DFT results

Task: estimate the PBEsol result for lead replacing cadmium (Pb_Cd) in cubic CdSe (#216) (1 in 16).
Answer: substitution energy 0.8 eV

Task: estimate the rVV10 result for potassium replacing hafnium (K_Hf) in 1T-HfTe₂ (1 in 9).
Answer: substitution energy 2.3 eV

Task: estimate the r2SCAN result for silver replacing copper (Ag_Cu) in CuBC₄N₄ (#215) (1 in 4).
Answer: substitution energy 1.0 eV

Q: What does PBEsol give for cadmium replacing gold (Cd_Au) in Ag₃AuSe₂ (#155) (1 in 4)?
A: The substitution energy is 0.2 eV.

Q: What does HSE06 give for Br substituting for N in pyrite-type PdN2 (Pa-3) (1 in 32) (remark: doubtful: it includes the strain energy of another functional's geometry)?
A: The substitution energy is 1.9 eV.

Q: What does PBEsol give for Si substituting for B in LaBS3 (C2/m) (1 in 8)?
A: The substitution energy is 0.8 eV.

Q: What does HSE06 give for cadmium replacing indium (Cd_In) in SrInB₂O₆ (#148) (1 in 4)?
A: The substitution energy is 3.4 eV.

Task: estimate the HSE06 result for Se substituting for Te (8-fold site) in Y7Co2Te2 (Imm2) (1 in 6).
Answer: substitution energy -0.5 eV

Task: estimate the HSE06 result for chlorine replacing nitrogen (Cl_N) (site 3 of 3) in TaNbCN (#156) (1 in 12).
Answer: substitution energy 5.0 eV

Task: estimate the OFR2 result for As substituting for Si (site 5 of 8) in GeSi8C (Imm2) (1 in 40) (remark: doubtful: it includes the strain energy of another functional's geometry).
Answer: substitution energy 0.4 eV

Q: What does SevenNet-0 (machine-learned potential) give for tin replacing tantalum (Sn_Ta) in monoclinic LaTaO₄ (1 in 4)?
A: The substitution energy is 6.0 eV.

Task: estimate the r2SCAN result for scandium replacing zirconium (Sc_Zr) in Zr₆GaBi (#200) (1 in 24).
Answer: substitution energy -0.1 eV